{"formula": "molybdenum (110) surface, bare before adsorption, with 1.2 × 10¹⁴ H atoms/cm² adsorbed", "case": "0.84 nm² surface cell", "xc": "r2SCAN+rVV10", "remark": "from a provisional projection", "mean H-Mo ICOHP for added H bonded to 3 Mo [eV]": -1.59, "average covalent bond order ICOBI between H and Mo for newly added H bonded to 3 Mo": 0.23}